DFT results

revPBE predicts that ScInAl₂O₆ in R3 has an alloy formation enthalpy from the R3c parent compounds ScAlO₃ and InAlO₃ of 4.152 meV atom⁻¹.